When substitutional Bi on the Sc site in ScCoBN (P4/nmm, tetragonal) (1 out of 8) is calculated with r²SCAN+SOC, the substitution energy is 7.4 eV.
When substitutional Ga on the Co site in Co2HfSi2 (I4/mmm, tetragonal) (1 out of 10) is calculated with GGA-PBEsol, the substitution energy is 1.9 eV.